DFT results

HSE06 predicts that tetragonal Ag4HfF10 (I4/m) has a theoretical least direct gap of 0.51 eV. HSE06 gives cubic Rb2NaCrH6 (Fm-3m) a theoretical least direct gap of 4.58 eV. HSE06 gives monoclinic Cs2RbPaSe4 (P2/m) a theoretical least direct gap of 2.37 eV, a theoretical band gap with spin-orbit coupling of 1.97 eV and a theoretical least direct gap with spin-orbit coupling of 2.13 eV. HSE06 predicts that tetragonal calcium hafnium oxide (P4mm) has a theoretical least direct gap of 5.62 eV, a theoretical band gap with spin-orbit coupling of 5.17 eV and a theoretical least direct gap with spin-orbit coupling of 5.58 eV. r2SCAN+rVV10 gives triclinic C14H14N4O6 (P-1) a theoretical least direct gap of 1.49 eV. HSE06 predicts that orthorhombic UNb3O10 (Fddd) has a theoretical least direct gap of 2.26 eV. HSE06 predicts that monoclinic Ba4SbAsCl2 (P2/m) has a theoretical least direct gap of 1.38 eV, a theoretical band gap with spin-orbit coupling of 1.30 eV and a theoretical least direct gap with spin-orbit coupling of 1.30 eV. HSE06 predicts that rhombohedral Na6CoBr6Cl2 (R-3m) has a theoretical least direct gap of 3.96 eV. GW (G0W0 from r2SCAN) gives orthorhombic Ba3Sr4O7 (Immm) a theoretical least direct gap of 4.53 eV, a quasiparticle weight at valence top of 0.76, a quasiparticle weight at conduction bottom of 0.84, a theoretical band gap with spin-orbit coupling of 4.45 eV and a theoretical least direct gap with spin-orbit coupling of 4.47 eV. HSE06 gives CsRb2Np3S8 (R3m) a theoretical least direct gap of 1.46 eV. HSE06 gives monoclinic LaTiTaO6 (C2) a theoretical least direct gap of 5.30 eV, a theoretical band gap with spin-orbit coupling of 5.15 eV and a theoretical least direct gap with spin-orbit coupling of 5.28 eV. r2SCAN+rVV10 predicts that C15H18NOP (P21) has a theoretical least direct gap of 3.38 eV. HSE06 predicts that monoclinic dipotassium tetrachlorocobaltate (P21/m) has a theoretical least direct gap of 4.74 eV. HSE06 gives cubic lithium gallium nitride (Ia-3) a theoretical least direct gap of 3.76 eV and a theoretical band gap with spin-orbit coupling of 3.76 eV. Experimentally, Li3GaN2 (Ia-3) has an optical gap of 4.15 eV (optical absorbance) and an optical gap of 4.15 eV (Li3AlN2 type, 298 K, optical absorbance and photoacoustic). r2SCAN+U gives trigonal KMnNpCl6 (P-31c) a theoretical least direct gap of 2.93 eV and a theoretical band gap with spin-orbit coupling of 2.75 eV. HSE06 predicts that triclinic BiFeVO5 (P-1) has a theoretical least direct gap of 2.23 eV and a theoretical band gap with spin-orbit coupling of 2.11 eV. HSE06 predicts that cubic Na6ZnBr8 (Fm-3m) has a theoretical least direct gap of 4.75 eV and a theoretical band gap with spin-orbit coupling of 4.66 eV. HSE06 predicts that cubic Ra2MnWO6 (Fm-3m) has a theoretical least direct gap of 3.61 eV and a theoretical band gap with spin-orbit coupling of 3.57 eV. HSE06 gives Na2MnRuO6 (P21/c) a theoretical least direct gap of 0.78 eV. HSE06 gives DyTmO2(OH)2 (Pm) (remark: 4f levels left out) a theoretical least direct gap of 5.76 eV. HSE06 gives cubic WFeSn (F-43m) a theoretical least direct gap of 1.67 eV, a theoretical band gap with spin-orbit coupling of 0.82 eV and a theoretical least direct gap with spin-orbit coupling of 1.40 eV. HSE06 predicts that triclinic K4CuGe2O7 (P-1) has a theoretical least direct gap of 3.95 eV. GW (G0W0 from r2SCAN) predicts that ZrCoBi (F-43m) has a theoretical least direct gap of 1.71 eV, a quasiparticle weight at valence top of 0.68, a quasiparticle weight at conduction bottom of 0.70, a theoretical band gap with spin-orbit coupling of 1.08 eV and a theoretical least direct gap with spin-orbit coupling of 1.63 eV. HSE06 gives K2Al2O(PO4)2 (P-1) a theoretical least direct gap of 6.89 eV and a theoretical band gap with spin-orbit coupling of 6.65 eV. HSE06 gives orthorhombic Ba4GeSiS8 (Pmc21) a theoretical least direct gap of 3.57 eV and a theoretical band gap with spin-orbit coupling of 3.56 eV. HSE06 gives monoclinic dibismuth tetroxide (C2/c) a theoretical least direct gap of 2.42 eV, a theoretical band gap with spin-orbit coupling of 2.34 eV and a theoretical least direct gap with spin-orbit coupling of 2.41 eV. Experiment gives it an optical gap of 2.0 eV (monoclinic, powder, UV-Vis diffuse reflectance). r2SCAN+U+rVV10 predicts that monoclinic RbCrSbCl6 (C2) has a theoretical least direct gap of 1.81 eV and a theoretical band gap with spin-orbit coupling of 1.78 eV. HSE06 gives tetragonal PuTa4O12 (I4/mmm) a theoretical least direct gap of 2.93 eV. HSE06 predicts that triclinic C16H10F2O3 (P-1) has a theoretical least direct gap of 3.16 eV and a theoretical band gap with spin-orbit coupling of 3.10 eV. HSE06 predicts that orthorhombic RbPb2YF8 (Pmmm) has a theoretical least direct gap of 5.90 eV, a theoretical band gap with spin-orbit coupling of 5.32 eV and a theoretical least direct gap with spin-orbit coupling of 5.54 eV. GW (G0W0 from r2SCAN) gives tetragonal Ba4Bi2O (I4mm) a theoretical least direct gap of 1.40 eV, a quasiparticle weight at valence top of 0.76, a quasiparticle weight at conduction bottom of 0.77, a theoretical band gap with spin-orbit coupling of 0.88 eV and a theoretical least direct gap with spin-orbit coupling of 0.88 eV. HSE06 predicts that C13H14BN3O (P1) has a theoretical least direct gap of 5.77 eV and a theoretical band gap with spin-orbit coupling of 5.71 eV.